Task: estimate the vdW-DF-cx result for TmOBr (space group P4/nmm, no. 129).
Answer: E$_{form}$ -3.07 eV per atom

Task: estimate the r2SCAN+rVV10 result for KLiBe2F6 (space group P-1).
Answer: E$_{form}$ -3.34 eV per atom